Computed values

Calculations on a H(i) center in Al1 Sb1 in F-43m, cubic with r2SCAN+rVV10 yield a binding energy of a single interstitial H atom of -1.52 eV, an effective volume of one added hydrogen atom of -2.7 Å³ and a Δμ_tot of the cell upon incorporation of a single H atom of 0.00 μB.

Calculations on Cs3Al2H3F6 in R-3c with HSE06 yield a calculated minimum vertical gap between the valence and conduction bands of 6.65 eV.